First-principles data

BaBr2·2H2O (C2/c)
functional: r2SCAN
constant-volume specific heat capacity at 298 K: 0.442 J/(g K)

Zn2NBr (Pna2_1), electrons
functional: r²SCAN+SOC
thermoelectric power at 300 K and a carrier density of 1e+18 cm⁻³: -310 μV K⁻¹
thermoelectric power at 300 K and a carrier density of 1e+19 cm⁻³: -133 μV K⁻¹
thermoelectric power at 300 K and a carrier density of 1e+20 cm⁻³: -35 μV K⁻¹